When a neutral gallium vacancy (V_{Ga}) in ordered MgIn0.8Ga0.2 [P4/mmm, no. 123] (40-atom supercell, elemental reference states) is calculated with DFT (r2SCAN) (remark: doubtful), the E_f is 0.67 eV.

We ran rev-vdW-DF2 on RuCu4Ni4 [I4/mmm] and found that its average DOS within approximately ±0.4 eV of the Fermi level is 1.154 states/eV per atom, its spin polarization near EF is -33.74 % and its largest single-site spin moment (m_max) is 1.257 Bohr magnetons.

We ran MACE-MPA-0 (machine-learned potential) on Mg2Au3Ag4 [C2/m] and found that its formation enthalpy is -0.28 eV/atom.

We ran DFT (PBEsol) on Mg3RuO6 [R-3, no. 148] and found that its average DOS within approximately ±0.4 eV of the Fermi level is 0.349 states/eV per atom, its spin polarization near EF is 67.76 % and its largest single-site spin moment (m_max) is 1.197 Bohr magnetons.

When a two-dimensional (2D) nanosheet of chlorothiodithiazyl chloride is calculated with r2SCAN+D4 (remark: doubtful), the E_vac − E_CBM is 4.56 eV.

We ran BEEF-vdW on the (101) surface of MgSc5Ni4 [P4/mmm] (12.4 Å film) (remark: doubtful: it includes the strain energy of another functional's geometry) and found that its surface energy per unit area is 1.64 J/m^2.

We ran hybrid DFT (HSE06) on tribarium tungstate(010) surface [C2/m, no. 12] (9.1 Å thick) and found that its E_vac − E_CBM is 2.45 eV.

We ran hybrid DFT (HSE06) on Ti5GaSb2 [I4/mcm, no. 140] and found that its calculated electronic band gap is 0.00 eV.

We ran MACE-MPA-0 (machine-learned potential) on Ti4FeZn [P4/mmm, no. 123] and found that its V/N is 15.5 Å3/atom.

When Hf2CSb [R-3m, no. 166] is calculated with PET-MAD-S 1.6 (machine-learned potential) (remark: without LO-TO splitting), the ω_max(Γ) is 555 cm-1.

We ran DFT (r2SCAN) on Zn substituting for Ni in Heusler LiNi2Ge [Fm-3m] (1 in 16) and found that its average DOS within approximately ±0.4 eV of the Fermi level is 0.542 states/eV per atom.

When a substitutional lithium impurity at the beryllium site (Li_{Be}) (site 1 of 2) in BeAs2 [C2/c, no. 15] (with 6.25% lithium) is calculated with r2SCAN+D3(BJ)-ATM, the calculated largest gap near EF is 0.506 eV and the calculated energy of the lowest unoccupied state relative to the highest occupied state is 0.000 eV.

When calcium zirconium oxide(11-20) surface [R3c, no. 161] (11.3 Å thick) is calculated with HSEsol, the calculated electronic band gap is 5.24 eV.

We ran DFT (PBEsol) on CoPTe [P2_13, no. 198] (remark: doubtful) and found that its εs is 40.7.

When RbSr2TaO5(010) surface [Immm, no. 71] (12.5 Å thick) is calculated with HSE03+SOC, the calculated lowest direct band-gap energy E_dir is 2.860 eV.

We ran DFT (r2SCAN) on Hf2ZnC [R-3m, no. 166] and found that its average DOS within approximately ±0.2 eV of the Fermi level is 0.423 states/eV per atom and its Fermi velocity averaged over the Fermi surface is 4.400 10⁵ m/s.

We ran PET-OMat-S (machine-learned potential) on Sc6Ru5Sn [Immm] and found that its formation enthalpy is -0.57 eV/atom.

We ran DFT (r2SCAN) on WTaAs3(100) surface [C2/m, no. 12] (22.1 Å thick) and found that its calculated electronic band gap is 0.00 eV.

When the (010) surface of Tl4InI5 [Immm] (3.4 Å film) is calculated with hybrid DFT (HSE06), the calculated lowest direct band-gap energy E_dir is 3.229 eV.

When Ta2WCo12 [I4/m, no. 87] is calculated with MS0 (remark: doubtful: it includes the strain energy of another functional's geometry), the formation enthalpy is -0.13 eV/atom.

When Rb2CaSn2Se4(010) surface [C2/m, no. 12] (6.2 Å thick) is calculated with BLYP (remark: doubtful: the cell's symmetry or starting geometry may have kept it from a lower structure), the ionization energy is 4.01 eV.

When the (311) surface of USi3 [Pm-3m] (12.0 Å film) is calculated with HSEsol (remark: doubtful: it includes the strain energy of another functional's geometry), the surface energy per unit area is 2.05 J/m^2.

We ran MS-PBEl on a neutral titanium vacancy (V_{Ti}) in Ba3NbTi2O9 [P-3m1, no. 164] (30-atom supercell, elemental reference states) (remark: doubtful: it includes the strain energy of another functional's geometry) and found that its E_f is 9.70 eV.

When neutral aluminum on the arsenic site (Al_{As}) in ordered AlP0.5As0.25Sb0.25 [I-4, no. 82] (40-atom supercell, elemental reference states) is calculated with hybrid DFT (HSE06) (remark: doubtful: it includes the strain energy of another functional's geometry), the E_f is 3.86 eV.